Simulation summary

- LaGa3O6 (Cmc21): r2SCAN+rVV10 energy of formation -2.48 eV/atom